Simulation summary

* hcp Mg [No. 194]: r2SCAN meta-GGA plasma frequency along the a axis 7.2 eV, plasma frequency ω<sub>p</sub> along c 7.8 eV
* Cu<sub>3</sub>Ag [No. 51]: r2SCAN meta-GGA intraband plasma frequency Ω<sub>p</sub> 8.7 eV, rms Fermi velocity √⟨v_F²⟩ 1.16 ×10⁶ m/s, total DOS at the Fermi level (both spins) 0.28 per eV per atom, electron-phonon coupling parameter λ<sub>ep</sub> 0.15, transport e-ph coupling strength (λ<sub>tr</sub>) 0.15, phonon energy at 50% of the integrated transport EPC strength λ<sub>tr</sub> 15 meV
* Ni<sub>4</sub>Pt<sub>3</sub> [No. 71]: DFT (PBEsol) ω<sub>p</sub> for majority-spin electrons 4.4 eV, Fermi-level DOS of majority-spin electrons 0.20 per eV per atom, electron-phonon coupling strength in the majority-spin channel 0.10, transport EPC parameter in the majority spin channel 0.093, plasma frequency of the minority-spin carriers 4.2 eV, minority-spin density of states at the Fermi level 1.19 per eV per atom
* Co<sub>2</sub>Al<sub>3</sub> [No. 139]: DFT (PBEsol) ħω_p for each spin channel 2.2 eV, Fermi-level DOS for each spin direction 0.16 per eV per atom, λ<sub>ep</sub> in each spin channel 0.13, transport electron-phonon coupling constant for each spin channel 0.19
* KAu<sub>5</sub> [No. 191]: r2SCAN meta-GGA intraband plasma frequency Ω<sub>p</sub> 5.6 eV, rms Fermi velocity √⟨v_F²⟩ 1.07 ×10⁶ m/s, logarithmic moment ω<sub>ln</sub> of the Eliashberg function 7.2 meV, root-mean-square phonon energy ħω_2 weighted by electron–phonon coupling 8.4 meV, λ⟨ω²⟩ 22 meV², λ-weighted median phonon energy 6.8 meV
* ordered W<sub>0.75</sub>Mo<sub>0.25</sub> [No. 139]: PBEsol with spin–orbit coupling plasma frequency along the a axis 7.1 eV, plasma frequency ω<sub>p</sub> along c 6.7 eV
* rock-salt ScAs [Fm-3m]: r2SCAN meta-GGA intraband plasma frequency Ω<sub>p</sub> 2.6 eV, rms Fermi velocity √⟨v_F²⟩ 0.71 ×10⁶ m/s, total DOS at the Fermi level (both spins) 0.11 per eV per atom, electron-phonon coupling parameter λ<sub>ep</sub> 0.10, transport e-ph coupling strength (λ<sub>tr</sub>) 0.11, phonon energy at 50% of the integrated transport EPC strength λ<sub>tr</sub> 28 meV
* Lu4PdGa12 [Im-3m]: r2SCAN meta-GGA intraband plasma frequency Ω<sub>p</sub> 3.5 eV, rms Fermi velocity √⟨v_F²⟩ 0.68 ×10⁶ m/s, total DOS at the Fermi level (both spins) 0.18 per eV per atom, electron-phonon coupling parameter λ<sub>ep</sub> 0.28, transport e-ph coupling strength (λ<sub>tr</sub>) 0.28, phonon energy at 50% of the integrated transport EPC strength λ<sub>tr</sub> 14 meV
* Ba<sub>3</sub>Mg<sub>3</sub>In<sub>8</sub> [No. 71]: r2SCAN meta-GGA intraband plasma frequency Ω<sub>p</sub> 3.1 eV, rms Fermi velocity √⟨v_F²⟩ 0.59 ×10⁶ m/s, logarithmic moment ω<sub>ln</sub> of the Eliashberg function 9.9 meV, root-mean-square phonon energy ħω_2 weighted by electron–phonon coupling 12 meV, λ⟨ω²⟩ 49 meV², λ-weighted median phonon energy 9.9 meV
* CaYPt2 [P4/mmm]: r2SCAN meta-GGA intraband plasma frequency Ω<sub>p</sub> 6.1 eV, rms Fermi velocity √⟨v_F²⟩ 0.87 ×10⁶ m/s, logarithmic moment ω<sub>ln</sub> of the Eliashberg function 9.3 meV, root-mean-square phonon energy ħω_2 weighted by electron–phonon coupling 13 meV, λ⟨ω²⟩ 35 meV², λ-weighted median phonon energy 8.0 meV
* CaZn<sub>4</sub> [No. 139]: r2SCAN meta-GGA plasma frequency along the a axis 7.5 eV, plasma frequency ω<sub>p</sub> along c 7.0 eV
* tetragonal Sc2Rh5ZnB2 [#127]: r2SCAN meta-GGA intraband plasma frequency Ω<sub>p</sub> 3.2 eV, rms Fermi velocity √⟨v_F²⟩ 0.34 ×10⁶ m/s, total DOS at the Fermi level (both spins) 0.43 per eV per atom, electron-phonon coupling parameter λ<sub>ep</sub> 0.33, transport e-ph coupling strength (λ<sub>tr</sub>) 0.32, phonon energy at 50% of the integrated transport EPC strength λ<sub>tr</sub> 17 meV